According to the study of doping limits (r2SCAN, against HSE06's band edges), CdAlBiTe [R3m, #160] has an n-type Fermi-level limit below E_C of -0.51 eV, a Fermi-level limit for hole doping, measured upward from the top of the valence band of 0.19 eV and a higher of the two doping limits, each measured into the gap from its band edge of 0.19 eV.
At the the study of doping limits (r2SCAN, against HSE06's band edges) level, BiAlO₃ [Pcca, #54] shows an n-type Fermi-level limit below E_C of 0.32 eV.
According to the study of doping limits (r2SCAN, against HSE06's band edges), ZnBeS2 [I-42d] has an n-type Fermi-level limit below E_C of 0.718 eV and a Fermi-level limit for hole doping, measured upward from the top of the valence band of -0.25 eV.
According to the study of doping limits (r2SCAN, against HSE06's band edges), BaSn₃O₄ [P6̄2c, #190] has an n-type Fermi-level limit below E_C of 0.52 eV, a Fermi-level limit for hole doping, measured upward from the top of the valence band of 0.22 eV and a lower of the n-type and p-type doping limits of 0.22 eV.
At the the study of doping limits (r2SCAN+rVV10, against HSE06's band edges) level, wurtz-stannite Li₂CdSnS₄ shows an n-type Fermi-level limit below E_C of 0.64 eV, a Fermi-level limit for hole doping, measured upward from the top of the valence band of 1.07 eV and a higher of the two doping limits, each measured into the gap from its band edge of 1.07 eV.
At the the study of doping limits (r2SCAN+rVV10, against HSE06's band edges) level, PbBi₄Te₇ [P3̄m1, #164] shows an n-type Fermi-level limit below E_C of 0.17 eV and a Fermi-level limit for hole doping, measured upward from the top of the valence band of 0.19 eV.
According to the study of doping limits (r2SCAN, against HSE06's band edges), Be₂Ge₂As₃P [C2, #5] has an n-type Fermi-level limit below E_C of 0.11 eV and a Fermi-level limit for hole doping, measured upward from the top of the valence band of -0.33 eV.
According to the study of doping limits (r2SCAN, against HSE06's band edges), orthorhombic Sr₂Ge [Pnma, #62] has an n-type Fermi-level limit below E_C of -0.61 eV, a Fermi-level limit for hole doping, measured upward from the top of the valence band of -0.29 eV and a higher of the two doping limits, each measured into the gap from its band edge of -0.29 eV.